Computed values

| crystal | symmetry | theory | remark | result | expt. |
|---|---|---|---|---|---|
| Mo4GdRb5O16 | P2/m | r²SCAN+U | without scattering by spins | r2SCAN+U phonon thermal conductivity in the a direction at 300 K from Boltzmann transport theory 0.65 W/m-K; b-axis κ_L at 300 K from the phonon BTE with r2SCAN+U 0.71 W/m-K; phonon thermal conductivity in the c direction at 300 K from the BTE with r2SCAN+U force constants 0.71 W/m-K; r2SCAN+U Boltzmann-transport lattice thermal conductivity κ_l along the highest-κ direction at 300 K 0.71 W/m-K; average lattice thermal conductivity of the isotopically pure crystal at 300 K (BTE, r2SCAN+U) 0.69 W/m-K | - |
| FeNd3O6 | Cmc21 | r²SCAN+U | without scattering by spins | r2SCAN+U phonon thermal conductivity in the a direction at 300 K from Boltzmann transport theory 4.07 W/m-K; b-axis κ_L at 300 K from the phonon BTE with r2SCAN+U 3.60 W/m-K; phonon thermal conductivity in the c direction at 300 K from the BTE with r2SCAN+U force constants 5.51 W/m-K; r2SCAN+U Boltzmann-transport lattice thermal conductivity κ_l along the highest-κ direction at 300 K 5.51 W/m-K; average lattice thermal conductivity of the isotopically pure crystal at 300 K (BTE, r2SCAN+U) 4.42 W/m-K | - |
| MgO (magnesium oxide) | Fm-3m | r²SCAN+U+rVV10 | - | r2SCAN+U phonon thermal conductivity in the a direction at 300 K from Boltzmann transport theory 62.62 W/m-K; b-axis κ_L at 300 K from the phonon BTE with r2SCAN+U 62.62 W/m-K; phonon thermal conductivity in the c direction at 300 K from the BTE with r2SCAN+U force constants 62.62 W/m-K; 4-phonon to total scattering rate ratio τ_4ph⁻¹/τ_tot⁻¹ for heat-carrying modes (phonon BTE, r2SCAN+U, 300 K) 9.9 %; Λ_50 (r2SCAN+U phonon BTE, 300 K) 44.7 nm; average lattice thermal conductivity of the isotopically pure crystal at 300 K (BTE, r2SCAN+U) 72.27 W/m-K | thermal conductivity = 40 W/(m K) (ceramic, 298 K, approximate typical value, dense, fine-grained), thermal conductivity = 34.3 W/(m K) (ceramic, 293 K, 3-7% porosity) |
| VCa2Cl6 | C2/m | r²SCAN+U+rVV10 | without scattering by spins | r2SCAN+U phonon thermal conductivity in the a direction at 300 K from Boltzmann transport theory 2.30 W/m-K; b-axis κ_L at 300 K from the phonon BTE with r2SCAN+U 5.54 W/m-K; phonon thermal conductivity in the c direction at 300 K from the BTE with r2SCAN+U force constants 2.18 W/m-K; average lattice thermal conductivity of the isotopically pure crystal at 300 K (BTE, r2SCAN+U) 3.53 W/m-K; largest eigenvalue of the κ_lat tensor (r2SCAN+U+vdW, T = 300 K) 5.5 W/m-K | - |